First-principles data

| crystal | space group | system | method | remark | result |
|---|---|---|---|---|---|
| amorphous phase of In-Ga-Zn-O with 3:1:1 cation stoichiometry | - | In atom (with a share of the trapped electrons; neighbours O at 2.12, 2.12, 2.32 and 2.50 Å; nearest metal Ga at 2.71 Å; 1.69 Å from the defect) at an O vacancy (charge 0; the missing O was bonded to 3 In and 1 Ga; nearest metals In at 1.7 Å, Ga at 1.7 Å, In at 2.6 Å, In at 2.8 Å and In at 3.5 Å) | r²SCAN | not checked against measurements; a learned potential made the glass; with the core hole its sign may differ | initial-state In 1s binding-energy shift (relative to its element's mean in the defect-free film) 0.33 eV; initial-state In 1s binding-energy shift (relative to the same atom without the defect) 0.24 eV |
| diamond cubic Si | Fd-3m | Ga on Si's site next to Pt on Si's site, net spin 0 μB at charge +1 and 1 μB at charge 0 | HSE | such values missed their lab check | emission width at 0 K (electron capture at charge +1) 0.10 eV; emission width at 0 K (hole capture at charge 0) 0.10 eV |
| gaseous FeBr(CO)3 | - | name: bromotricarbonyliron | B2GP-PLYP-D3(BJ)//ωB97X-D3(BJ) | not checked against measurements; spin-contaminated | anion vertical detachment energy 2.58 eV |
| gaseous Rh(acac)(C2H4)⁻ | - | doublet, anion of: (acetylacetonato)(ethylene)rhodium | ωB97X-D3(BJ) | - | zero-point energy 4.464 eV |
| Pb at the Σ5 (210)[001] symmetric tilt grain boundary in fcc Cu | - | substituting on the most compressed Cu site, one solute atom per 0.86 nm² | r²SCAN | this method missed its lab check | segregation energy from a substitutional site in bulk Cu (negative if bound) -0.01 eV |
| rhodium metal | Fm-3m | unsupported (110) film with a thickness of 0.4 nm, made, d = 3 ML, current parallel to [1-10], T = 300 K | PBEsol + non-self-consistent spin-orbit coupling on rescaled r2SCAN geometries | not checked against measurements; functionals differ widely on its moments; run without spin, though it may be magnetic | ballistic conductance per width 9.33 G₀/nm; ballistic conductance per cross-sectional area 1.80 ×10¹⁵ S/m²; ratio to the bulk's ballistic conductance per area 0.790; ratio to the bulk's conductivity (at the same constant relaxation time) 0.525 |
| gaseous WF2(OH) | - | name: difluoro(hydroxo)tungsten | CCSD(T)//ωB97X-D3(BJ) | not checked against measurements | anion vertical detachment energy 1.28 eV |
| amorphous indium gallium oxide with an atomic In:Ga ratio of 1:2 | - | Ga atom (neighbours O at 1.80, 1.90, 1.96 and 2.24 Å; nearest metal Ga at 2.68 Å; 1.64 Å from the defect) with the most spin in its sphere at an O vacancy (charge +1; the missing O was bonded to 3 Ga; nearest metals Ga at 1.6 Å, Ga at 1.9 Å, Ga at 2.2 Å, In at 3.2 Å and Ga at 3.7 Å) | LAK on r2SCAN geometries | a learned potential made the glass; this form is never the stable one in HSE06 | net s spin on the atom (in its PAW sphere) 0.078 electrons; net p spin on the atom (in its PAW sphere) 0.085 electrons; net d spin on the atom (in its PAW sphere) 0.011 electrons |
| sphalerite-type GaN with Yb occupying 8.33% of the cation sublattice | - | relaxed lattice parameters and positions (zero stress), one Ga44Yb4N48 SQS, no configurational averaging | r2SCAN+rVV10 | - | effective coordination number of Ga 4.0; mean bond length of Ga 1.951 Å; effective coordination number of Yb 4.0; mean bond length of Yb 2.158 Å; effective coordination number of N 3.9; mean bond length of N 1.960 Å |
| a single Co adatom on Co(0001) with Ge in a quarter of its top layer | - | - | RPBE | not checked against measurements; the added element's arrangement is assumed | hopping diffusion barrier in the easiest direction 0.395 eV; barrier for exchange with a surface atom 0.918 eV |
| substitutional S at the Ti site 4.7 Å below the Si-terminated C54-TiSi2(111) surface | - | axis convention a < b < c, S relaxes away from the substitutional site | rev-vdW-DF2 | the clean surface is partly reconstructed | height of S above the clean surface's top atoms -5.07 Å; displacement of S from the lattice site 0.92 Å; distance from S to the nearest Si 2.17 Å; distance from S to the nearest Ti 2.62 Å; Bader charge of S -1.30 e; largest displacement of a host atom 0.40 Å |
| (111)-oriented rock-salt MgO/BeO superlattice | - | 3/1 cation-plane stacking, zero stress, C2/m symmetry | r2SCAN+rVV10 | not checked against measurements; the rock-salt cell is probably only metastable | share of O in the valence band edge 0.97; share of O in the conduction band edge 0.51; share of Mg in the conduction band edge 0.38; share of Be in the conduction band edge 0.11 |
| Si–F bond cleavage in Si(OH)2F-F via acid hydrolysis with H3O⁺ in water | - | 1 M etchant, 3 more waters treated explicitly, associative channel | DLPNO-CCSD(T)/CBS//B3LYP-D4 plus ωB97M-V/SMD solvation | this method missed its lab check; the change with temperature is unreliable; probably too high, as the hydronium must stay beside the bond | log10 of the Eyring rate per bond in s⁻¹ (80 °C, 1 mol/L of etchant) -4.1; log10 of the Eyring rate per bond in s⁻¹ (160 °C, 1 mol/L of etchant) -3.1 |
| amorphous In-Ga-Zn oxide (In:Ga:Zn = 1:1:2) | - | O atom (bonded to 1 In and 3 Zn; 3.79 Å from the defect) at interstitial H (charge -1; as a hydroxyl; nearest metals Zn at 2.3 Å, Zn at 2.4 Å, In at 2.5 Å, Zn at 2.8 Å and Zn at 3.1 Å) | HSE06 on r2SCAN geometries | such values missed their lab check; a learned potential made the glass; metals trap two of the electrons, and in HSE06 such forms are almost never as stable as charge +1 | quadrupole coupling C_Q of ¹⁷O 1.68 MHz |
| β-Si3N4(0001) (Cl: 6.0 nm⁻², NH: 6.0 nm⁻²) | - | etch step (*N)2(*NH)SiCl + HF(g) + NH3(g) → (*N)2(*NH)SiF + HCl(g) + NH3(g) (HF replacing Cl, with NH3 as the proton's relay), 1.50 nm² supercell | r2SCAN+rVV10 | - | length of the new Si-F bond in the product 1.60 Å |
| amorphous InGaZnO4 quenched at 270 K/ps | - | Ga atom (bonded to 4 O; 3.53 Å from the defect) at an O vacancy (charge +2; the missing O was bonded to 2 In, 1 Ga and 1 Zn; nearest metals In at 2.3 Å, Zn at 2.5 Å, In at 3.0 Å, Ga at 3.3 Å and Ga at 3.4 Å) | r²SCAN | not checked against measurements; a learned potential made the glass; includes a lasting rearrangement of the glass; without the cell's charged background, about 0.2 eV higher per unit of positive charge; with the core hole its sign may differ | initial-state Ga 1s binding-energy shift (relative to its element's mean in the defect-free film) 0.07 eV; initial-state Ga 1s binding-energy shift (relative to the same atom without the defect) -0.03 eV |
| Al substitutional for W at the C11b WSi2 (211) twin boundary | - | one segregated atom for every 0.85 nm² of boundary | RPBE | not checked against measurements | segregation energy from a substitutional site in bulk WSi2 (negative if bound) (most stable site) -1.43 eV |
| pristine aluminum (111) substrate | - | O atom (bonded to C, and to Al of the surface; accepting an H bond from O) of intact adsorbed acetylacetone (enol), areal coverage of 0.91 per square nanometer | PBEsol ΔSCF on r2SCAN+rVV10 geometries | its lab check passed, but had no case like this | core-level O 1s binding energy (from the Fermi level, calibrated to one measured line) 531.57 eV |
| Sc-doped polar orthorhombic Hf0.5Zr0.5O2 (Pca2₁) with Sc on 6.25% of cation sites and charge-compensating vacancies on 1.56% of O sites | - | zero stress, single Hf15Zr15Sc2O63 SQS, lowest-energy unconstrained switching path found, 32 f.u. reversed | HSE06 on r2SCAN+rVV10 geometries | - | computed band gap (at the transition state) 5.49 eV |
| SiOCH model surface of methylated a-SiO2 (2.8 Si-CH3/nm², 1.4 OH/nm²) | - | reaction hexyne → C6H10(CH3)* (in which the surface's Si-C bond parts, with what it took from the surface in brackets; hexyne = 3-hexyne), 1.45 nm² surface unit cell | rev-vdW-DF2//r2SCAN+rVV10 | r2SCAN+rVV10 missed its lab check on barriers; one patch of a glass that a learned potential made; the slab may have a lower form | activation barrier (from the adsorbed state) 3.55 eV; transition-state energy (relative to the separated reactants) 2.83 eV |
| AlN(10-10) passivated with one NH2 group on every outermost Al and one H atom on every outermost N | - | band of the Al-N stretch of NH2 bonded to Al (mixed with the motion of the slab's own bonds; one mode per cell), 0.9 nm² supercell | rev-vdW-DF2 | not checked against measurements | infrared intensity (per cell, field normal to the surface) 84 km/mol |
| Pca2_1 HfO2 (111) slab in vacuum (5 cation layers) | - | c as the polar axis, uptake of 1 NH3 per surface in a 45 Å² cell | r2SCAN+rVV10 | not checked against measurements | mean bond length in cation layer 1 (counted from the polarization's positive face) 2.109 Å; mean bond length in cation layer 2 (counted from the polarization's positive face) 2.122 Å; mean bond length in cation layer 3 (counted from the polarization's positive face) 2.122 Å; mean bond length in cation layer 4 (counted from the polarization's positive face) 2.124 Å; mean bond length in cation layer 5 (counted from the polarization's positive face) 2.121 Å |
| amorphous Al2O3 with 7.2 OH/nm² | - | reaction CHO2* + H* → H2 + CO2* at a full inhibitor layer of HCOOH (bound by HCOOH + OH* → CHO2* + H2O; 4.5 per nm²), 1.11 nm² surface unit cell | rev-vdW-DF2//r2SCAN+rVV10 | r2SCAN+rVV10 missed its lab check on layers' densities and losses; a product that is written as adsorbed lies loose; one patch of a glass that a learned potential made; other bonds change too; the initial surface has a lower form; the slab has a lower form | reaction energy (to the separated products) 0.84 eV |
| anatase TiO2 | I41/amd | N on O's site next to interstitial H, charge +1, spin 1/2, about Cs symmetry, nucleus: O with 3 Ti at 1.94 to 1.96 Å, 2.9 Å from the atom with the most spin, mean of 2 alike | r2SCAN on HSE06 geometries | this charge is never the stable one; in a test radical the isotropic part was over 25% off the all-electron value | isotropic ¹⁷O hyperfine coupling a -7.08 MHz; axial ¹⁷O hyperfine coupling b (A∥ = a + 2b) -5.33 MHz |
| amorphous Si2N2O slab bearing NH2 (1.7 nm⁻²), OH (3.4 nm⁻²) and NH (3.4 nm⁻²) | - | reaction BuSH → SBu* + H* (by S-H scission, opening one of the surface's Si-N bonds; BuSH = butanethiol), 1.18 nm² surface unit cell | r2SCAN+rVV10 | one patch of a glass that a learned potential made; the slab has a lower form | H-N distance at the transition state (a bond that the reaction forms) 1.15 Å; S-Si distance at the transition state (a bond that the reaction forms) 3.08 Å; S-H distance at the transition state (a bond that the reaction breaks) 1.86 Å; N-Si distance at the transition state (a bond that the reaction breaks) 1.85 Å; lower bound on the transition state's imaginary frequency 192 cm-1 |
| gaseous SnH(CF3) | - | name: hydrido(trifluoromethyl)tin | B2GP-PLYP-D3(BJ)//ωB97X-D3(BJ) | not checked against measurements | vertical ionization energy 9.52 eV; adiabatic ionization energy 9.01 eV; vertical electron affinity 1.59 eV; adiabatic electron affinity 1.70 eV; anion vertical detachment energy 1.75 eV |
| tetragonal (P42/nmc) ZrO2 doped with 3.12 at.% Te (cation basis) | - | relaxed lattice parameters and positions (zero stress), one Zr31TeO64 SQS, no configurational averaging | HSE06 on r2SCAN+rVV10 geometries | not checked against measurements | computed band gap (counting any defect levels) 4.48 eV |
| loss of one H atom from adsorbed CH3CO to the Ru(0001) surface, leaving CH2CO* and H* | - | - | rev-vdW-DF2 | not checked against measurements | reaction energy (each species adsorbed separately) -0.22 eV |
| Dy-doped wurtzite GaN with Dy on 8.33% of cation sites | - | stress-free, Ga44Dy4N48 SQS supercell, one configuration, monodomain | GGA-PBEsol | not checked against measurements | piezoelectric constant e33 1.04 C/m²; piezoelectric constant e31 -0.49 C/m²; piezoelectric constant e15 -0.29 C/m²; piezoelectric constant e31,f of a clamped film -0.83 C/m² |
| V_O-2H complex in a-InZnO with In:Zn = 1:2 | - | averaged over sites | HSE06 + transition-state theory with r2SCAN prefactors | a learned potential made the glass; not checked against measurements; a larger cell would probably lower r2SCAN's barrier at some sites | log10 of the lowest-barrier hop's rate per second (charge 0, from two H on metals to H2, at 100 °C) -2.2; log10 of the lowest-barrier hop's rate per second (charge 0, from two H on metals to H2, at 250 °C) 2.2; log10 of the lowest-barrier hop's rate per second (charge 0, from two H on metals to H2, at 400 °C) 4.7 |
| SiCl2CH3* -> SiClCH3* + Cl* on δ-Ni2Si(100) with Ni termination, in the b < a < c setting | - | - | harmonic transition-state theory on optB88-vdW//rev-vdW-DF2 | the same calculation in rev-vdW-DF2 missed its lab check on barriers | log10 of the forward rate constant in s⁻¹ (200 °C) 9.9; log10 of the forward rate constant in s⁻¹ (300 °C) 10.3; log10 of the forward rate constant in s⁻¹ (400 °C) 10.6; log10 of the backward rate constant in s⁻¹ (300 °C, per site at unit coverages) 9.8 |
| 5-layer MoSe2 slab with the stacking sequence AbA BcB AbA BcB AbA | - | stacking listed bottom to top, anions in uppercase | r2SCAN+rVV10 | not checked against measurements | conduction band minimum relative to the vacuum above (at 0.56 of the way from Γ to K) -4.103 eV; share of the conduction band minimum on layer 1 from the bottom 9 %; share of the conduction band minimum on layer 2 from the bottom 22 %; share of the conduction band minimum on layer 3 from the bottom 38 %; share of the conduction band minimum on layer 4 from the bottom 22 %; share of the conduction band minimum on layer 5 from the bottom 9 % |